Simulation summary

[r2SCAN + T-matrix and Boltzmann transport] 4H-SiC in P63mc, Ge on C's site, 4H polytype, hexagonal (h) C site, charge +1, 1 unpaired electron, no free-carrier scattering, 1e20 defects/cm³ (remark: this method missed its lab check on dopants that give free carriers; the defect's scattering is probably a little low; leaves out scattering by the defect's spin or reorientation; rough, as its electronic state depends on the k-points): mode-averaged phonon-defect scattering rate at ν = 2 THz = 1.2 ns⁻¹, mode-averaged phonon-defect scattering rate at ν = 3 THz = 9.1 ns⁻¹, mode-averaged phonon-defect scattering rate at ν = 4 THz = 77 ns⁻¹, mode-averaged phonon-defect scattering rate at ν = 6 THz = 230 ns⁻¹, mode-averaged phonon-defect scattering rate at ν = 8 THz = 170 ns⁻¹, mode-averaged phonon-defect scattering rate at ν = 12 THz = 120 ns⁻¹